Q: What does binary-encounter-Bethe (BEB) theory on Hartree-Fock orbitals with an ωB97M-V threshold give for gaseous InMe2 (name: dimethylindium) (remark: not checked against measurements)?
A: The maximum total electron ionization cross section σ_max is 10.7 Å² and the electron ionization (EI) cross-section peak energy is 70 eV.

Q: What does binary-encounter-Bethe (BEB) theory on Hartree-Fock orbitals with an ωB97M-V threshold give for gaseous Rh(thd)(CO) (name: carbonyl(2,2,6,6-tetramethyl-3,5-heptanedionato)rhodium) (remark: not checked against measurements; Hartree-Fock's electronic state may differ from DFT's)?
A: The maximum total electron ionization cross section σ_max is 36.8 Å² and the electron ionization (EI) cross-section peak energy is 82 eV.

Task: estimate the binary-encounter-Bethe (BEB) theory on Hartree-Fock orbitals with an ωB97M-V threshold result for gaseous Ga(NEtMe)2 (name: bis(ethylmethylamido)gallium) (remark: not checked against measurements).
Answer: maximum total electron ionization cross section σ_max 23.6 Å² and electron ionization (EI) cross-section peak energy 76 eV

Task: estimate the binary-encounter-Bethe (BEB) theory on Hartree-Fock orbitals with an ωB97M-V threshold result for gaseous InH2(hmds) (name: (bis(trimethylsilyl)amido)dihydridoindium) (remark: not checked against measurements).
Answer: maximum total electron ionization cross section σ_max 29.8 Å² and electron ionization (EI) cross-section peak energy 72 eV

Q: What does binary-encounter-Bethe (BEB) theory on Hartree-Fock orbitals with an ωB97M-V threshold give for gaseous GeH2Ph (name: dihydrido(phenyl)germanium) (remark: not checked against measurements)?
A: The maximum total electron ionization cross section σ_max is 16.6 Å² and the electron ionization (EI) cross-section peak energy is 69 eV.

Task: estimate the binary-encounter-Bethe (BEB) theory on Hartree-Fock orbitals with an ωB97M-V threshold result for gaseous WO(NMe2)2 (name: bis(dimethylamido)oxotungsten) (remark: not checked against measurements; Hartree-Fock's electronic state may differ from DFT's).
Answer: maximum total electron ionization cross section σ_max 21.5 Å² and electron ionization (EI) cross-section peak energy 76 eV

Task: estimate the binary-encounter-Bethe (BEB) theory on Hartree-Fock orbitals with an ωB97M-V threshold result for gaseous AlMe2(NCO) (name: (isocyanato)dimethylaluminium) (remark: not checked against measurements).
Answer: maximum total electron ionization cross section σ_max 12.5 Å² and electron ionization (EI) cross-section peak energy 78 eV

Q: What does binary-encounter-Bethe (BEB) theory on Hartree-Fock orbitals with an ωB97M-V threshold give for gaseous ZnEtBr (name: bromo(ethyl)zinc) (remark: not checked against measurements)?
A: The maximum total electron ionization cross section σ_max is 12.2 Å² and the electron ionization (EI) cross-section peak energy is 71 eV.

Task: estimate the binary-encounter-Bethe (BEB) theory on Hartree-Fock orbitals with an ωB97M-V threshold result for gaseous ZrCl2(OEt) (name: dichloro(ethoxo)zirconium) (remark: not checked against measurements; Hartree-Fock's electronic state may differ from DFT's).
Answer: maximum total electron ionization cross section σ_max 16.8 Å² and electron ionization (EI) cross-section peak energy 76 eV

Task: estimate the binary-encounter-Bethe (BEB) theory on Hartree-Fock orbitals with an ωB97M-V threshold result for gaseous RhCl(CO)2 (name: dicarbonylchlororhodium) (remark: not checked against measurements; Hartree-Fock's electronic state may differ from DFT's).
Answer: maximum total electron ionization cross section σ_max 12.9 Å² and electron ionization (EI) cross-section peak energy 86 eV

Q: What does binary-encounter-Bethe (BEB) theory on Hartree-Fock orbitals with an ωB97M-V threshold give for gaseous HfMeCl2 (name: dichloro(methyl)hafnium) (remark: not checked against measurements; Hartree-Fock's electronic state may differ from DFT's)?
A: The maximum total electron ionization cross section σ_max is 13.4 Å² and the electron ionization (EI) cross-section peak energy is 69 eV.

Q: What does binary-encounter-Bethe (BEB) theory on Hartree-Fock orbitals with an ωB97M-V threshold give for gaseous MnO2Cl (name: chlorodioxomanganese) (remark: not checked against measurements; its ionization threshold is unsure; Hartree-Fock's electronic state may differ from DFT's; a ground state's spin is unsure)?
A: The maximum total electron ionization cross section σ_max is 7.88 Å² and the electron ionization (EI) cross-section peak energy is 91 eV.